First-principles data

crystal & space group & functional & calculated smallest valence-to-conduction band separation at the same k-point [eV] & calculated energy gap including spin-orbit interaction [eV] & density [g/cc] & signed distance to the hull of all other phases (positive above) [meV per atom] & measured \\
\hline
bismuth pyrotitanate & #9 & r2SCANh & 3.70 & 3.60 & 7.30 & 24 & Bi2Ti2O7 (Fd-3m): band gap = 3.0 eV; Bi2Ti2O7 (pyrochlore, Fd-3m): band gap = 2.8 eV (approximate) \\